Computed values

The (131) surface of LaGeBi (space group Cmcm) was studied in r²SCAN+rVV10, where its work function φ equals 3.70 eV.